We ran PBEsol + Boltzmann transport on bcc-Mo(211) + 1 N adatom/cell (146 Å² surface cell) (remark: the same calculation in r2SCAN missed its lab check) and found that its 1 − p, with p the Fuchs specularity parameter (0 for specular reflection) is 0.591, its resistivity size-effect coefficient per surface, Δρ × t, thick-film limit, average over current directions is 6.59 μΩ cm nm, its (ρ − ρ_bulk)·d per surface of a thick film, current parallel to [1-1-1] is 5.75 μΩ cm nm, its (ρ − ρ_bulk)·d per surface of a thick film, current parallel to [01-1] is 7.42 μΩ cm nm, its diffuse electron scattering cross section per defect is 24.0 Å² and its defect-induced increase in the resistivity-thickness product, scaled to a defect density of 1 nm⁻² is 2.67 μΩ cm nm. When H2 adsorbed on a full inhibitor layer of ethanethiol (bound by EtSH + OH* → C2H5S* + H2O; 4.5 per nm²) on a-Al2O3 slab with 7.2 surface OH per nm² (1.11 nm² cell) is calculated with r²SCAN+rVV10 (remark: one patch of a glass that a learned potential made; the slab has a lower form), the min. d(H···H) between adsorbate and surface is 2.49 Å and the Bader net charge of the adsorbate is 0.00 e. When a bilayer of H-MoSTe (S-Mo-Te from the bottom) on WSe2 in AbA AcA stacking (sites lettered from the bottom, anions in capitals, strained to a common lattice) is calculated with HSE06-D3(BJ) on r²SCAN+rVV10 geometries (remark: not checked against measurements; sensitive to the layer spacing, which this method didn't relax), the energy relative to AbA BaB stacking is 130.40 meV per unit cell. When NH3* → NH2* + H* on ethylbenzene-precovered Ru(0001) (1.3 molecules/nm²) (1.59 nm² cell, PhEt: ethylbenzene) is calculated with rev-vdW-DF2 (remark: this method missed its lab check on clean surfaces' barriers; the clean surface's cell may differ in width), the ΔE_TS relative to the clean surface (gas-phase reference for both) is 0.32 eV. We ran HSE06 (relaxed in HSE06) on substitutional F on the O site in amorphous In-Ga-O (In:Ga = 1:5) (at an O site originally bonded to Ga at 1.91 Å, Ga at 2.06 Å, Ga at 2.07 Å, In at 2.33 Å) (remark: a learned potential made the glass; not checked against measurements; one site in one model) and found that its ΔE for filling V_O with ½F2 (q = 0 → +1, E_F = E_CBM, negative if favorable) is -4.35 eV and its ΔE for filling V_O with ½F2 (q = +2 → +1, E_F = E_CBM, negative if favorable) is -4.71 eV. We ran HSE06 on r²SCAN geometries on a Zn atom (bonded to 4 O; 3.66 Å from the defect) at an O vacancy holding two H (charge 0; as two H on metals; the missing O was bonded to 4 Zn; nearest metals Zn at 1.7 Å, Zn at 1.8 Å, Zn at 2.8 Å, Zn at 2.9 Å and Zn at 3.7 Å) in amorphous Ga-Zn oxide (Ga:Zn = 1:5) (remark: such values missed their lab check; a learned potential made the glass) and found that its ⁶⁷Zn NMR quadrupolar coupling parameter C_Q is -16.8 MHz. When gaseous CH2FO (name: fluoromethoxy radical) is calculated with ωB97X-D3(BJ), the energy of zero-point vibrations is 0.828 eV, the lowest harmonic vibrational frequency is 559 cm⁻¹ and the ω_max (harmonic) is 2978 cm⁻¹. We ran LC-ωPBE-D3(BJ)/SMD//B3LYP-D4 on the breaking of the Si-O bond in a cluster model of SiO2, Si(OH)3-OSiH3, on reaction with HF in the aqueous phase (no further explicit waters, etchant at 1 mol/L, associative path) (remark: this method missed its lab check) and found that its free energy of the pre-reaction complex with respect to the isolated reactants at 25 °C is 8.2 kJ mol⁻¹, its G(TS1) − G(separated reactants) for Si–F bond formation with H transfer at 25 °C is 97.9 kJ mol⁻¹, its ΔG of the adduct intermediate with respect to the separate reactants at 25 °C is 9.3 kJ mol⁻¹, its relative Gibbs energy of TS2 (Si-O cleavage and H transfer, 25 °C, separated reactants = 0) is 93.2 kJ mol⁻¹ and its ΔG of the product complex vs. separated reactants (25 °C) is -2.4 kJ mol⁻¹.